Sr4NiRe2O12 (R-3m)
functional: r²SCAN
remark: the magnetic order is undecided
magnetic moment: 0.00 μ_B/atom

MoHfSb4 (#8)
functional: r2SCAN+rVV10
magnetic moment: 0.00 μ_B/atom

ordered Na0.8Li0.2H (#71)
functional: r²SCAN
magnetic moment: 0.00 μ_B/atom

ZrNF (R-3m)
functional: r²SCAN
magnetic moment: 0.00 μ_B/atom